Task: estimate the r²SCAN+D3(BJ) result for monoclinic ordered Al0.5Ga0.5S in Cm.
Answer: directionally averaged hole effective mass (harmonic mean) 0.577 m₀

Q: What does r²SCAN+rVV10 give for monoclinic SnGeBi4Te8 in C2/m (remark: doubtful)?
A: The directionally averaged hole effective mass (harmonic mean) is 0.380 m₀.

Task: estimate the r²SCAN+D3(BJ) result for tetragonal LiAgAl2Se4 (lithium silver aluminum selenide) in I-4.
Answer: directionally averaged hole effective mass (harmonic mean) 1.423 m₀

Task: estimate the rev-vdW-DF2 result for monoclinic AuTlI4 (gold thallium iodide) in C2/m (remark: doubtful: the gap is so narrow that the bands may be inverted).
Answer: directionally averaged hole effective mass (harmonic mean) 0.522 m₀

Task: estimate the r²SCAN+rVV10 result for triclinic C6H12O6Re2S2 in P-1 (at 8 GPa) (remark: doubtful).
Answer: directionally averaged hole effective mass (harmonic mean) 3.363 m₀

Task: estimate the r²SCAN+D3(BJ) result for monoclinic SnCl3F3Si in C2/m (remark: doubtful).
Answer: directionally averaged hole effective mass (harmonic mean) 2.672 m₀

Task: estimate the WC result for monoclinic Zn2HgSe2Te in Cm.
Answer: directionally averaged hole effective mass (harmonic mean) 0.117 m₀

Task: estimate the DFT (r2SCAN) result for cubic intermetallic LiNbIrGa in F-43m.
Answer: directionally averaged hole effective mass (harmonic mean) 0.268 m₀, G_VRH 88.85 GPa, Young's modulus E in the Hill approximation 229.7 GPa, elastic tensor component C11 252.2 GPa and elastic tensor component C12 150.6 GPa

Task: estimate the WC result for a freestanding sheet of SnMgSSe (+1.5% biaxial strain in its plane).
Answer: directionally averaged hole effective mass (harmonic mean) 1.314 m₀, energy relative to the unstrained structure 4.631 meV/atom and average in-plane stress σ2D (+ tensile, − compressive) 1.333 N/m

Task: estimate the r²SCAN+rVV10 result for trigonal InSnCrCl6 (indium tin chromium chloride) in P3 (+3% shear strain between [1-100] and [11-20]).
Answer: directionally averaged hole effective mass (harmonic mean) 1.941 m₀, maximum local spin moment 2.768 μ_B, energy relative to the unstrained structure 1.059 meV/atom and tangential stress 0.463 GPa

Q: What does hybrid DFT (HSE06) give for tetragonal Ba4SnF10 (barium tin fluoride) in I4/m (remark: doubtful)?
A: The directionally averaged hole effective mass (harmonic mean) is 5.678 m₀.

Q: What does r²SCAN+rVV10 give for orthorhombic ordered Mo0.75W0.25Te2 in Imm2 (+0.75% biaxial strain in the (010) plane)?
A: The directionally averaged hole effective mass (harmonic mean) is 1.277 m₀, the energy relative to the unstrained structure is 1.278 meV/atom and the average in-plane normal stress (+ tensile, − compressive) is 1.139 GPa.